Calculated properties

Al2NP in R-3m, rhombohedral, Si at the N position, 1 in 7 by PBEsol => substitution energy 2.3 eV
Cd2SSe in P3m1, trigonal, Sb at the Se position (site 1 of 3), 1 in 9 by r2SCAN => substitution energy 2.5 eV
LaYPd5Zn5 in P3m1, Al substituting for Zn (site 3 of 3), 1 in 15 by PET-MAD-S 1.6 (machine-learned potential) => substitution energy -0.2 eV
δ-hafnium nitride, S at the N position, 1 in 16 by PBE (remark: doubtful: it includes the strain energy of another functional's geometry) => substitution energy 2.9 eV
In3GaS4 in P3m1, Hg substituting for In (site 1 of 3), 1 in 12 by SevenNet-l3i5+D3(BJ) (machine-learned potential) => substitution energy 1.2 eV
magnesium manganese selenide (Mg2MnSe3) in C2/m, monoclinic, Sb at the Se position (site 2 of 2), 1 in 18 by SevenNet-l3i5 (machine-learned potential) => substitution energy 2.4 eV
cadmium mercury telluride (CdHgTe2) in R3m, rhombohedral, In at the Hg position, 1 in 7 by LDA (remark: doubtful: it includes the strain energy of another functional's geometry) => substitution energy 0.1 eV
rhombohedral antimony in R-3m, rhombohedral, Te on a lattice site, 1 in 32 by r2SCAN => substitution energy 0.4 eV
LiPdGa2 in Fm-3m, Au substituting for Pd, 1 in 8 by SevenNet-l3i5 (machine-learned potential) => substitution energy 0.9 eV
stishovite (silica) in P4_2/mnm, tetragonal, Sb at the Si position, 1 in 8 by LDA (remark: doubtful: it includes the strain energy of another functional's geometry) => substitution energy 7.9 eV
vanadium aluminum oxide (VAl3O6) in R3, rhombohedral, Cd at the vanadium position, 1 in 4 by PBE => substitution energy 2.8 eV
WMoGe2Si2 in Cmmm, orthorhombic, Ga at the Ge position, 1 in 12 by SevenNet-0 (machine-learned potential) => substitution energy -0.1 eV